With r2SCAN+rVV10, we obtain for In₂SeSn (space group I-42d) a ρ_calc of 5.44 g/cm^3, an energy above the convex hull of competing phases of 54 meV/atom and an energy of cohesion of 3.13 eV per atom.